Calculated properties

We ran SevenNet-0 (machine-learned potential) on InSnO3 [P-31m] and found that its atomic volume is 18.1 Å^3/atom. We ran WC on LiHfCoGe [F-43m] and found that its atomic volume is 13.3 Å^3/atom. When TiAu3 [Pm-3m] is calculated with HSE06, the atomic volume is 17.7 Å^3/atom. When NbPt5Zn2 [I4/mmm] (-2% biaxial strain in the (001) plane) is calculated with PBEsol, the atomic volume is 14.5 Å^3/atom. We ran PBEsol on Cu4Al4Se7S [Imm2] and found that its atomic volume is 21.0 Å^3/atom. When LiLa2NbO6 [R3] is calculated with MACE-MPA-0 (machine-learned potential), the atomic volume is 13.3 Å^3/atom. When ScTi2In3 [Cmmm] is calculated with r2SCAN, the atomic volume is 20.1 Å^3/atom. When Zr6GeSb2 [P-62m] (P-62m order with 50% unlike pairs) is calculated with PET-MAD-S 1.6 (machine-learned potential), the atomic volume is 22.1 Å^3/atom. We ran PET-OMat-S+D3(BJ) (machine-learned potential) on SrPtBr6 [R-3m] and found that its atomic volume is 33.0 Å^3/atom. When BeCdHgTe3 [P3m1] is calculated with MACE-MPA-0 (machine-learned potential), the atomic volume is 32.0 Å^3/atom. When CaC4O4 [I41/amd] is calculated with BEEF-vdW, the atomic volume is 14.1 Å^3/atom. We ran rev-vdW-DF2 on PbH3F [Pnma] and found that its atomic volume is 16.1 Å^3/atom.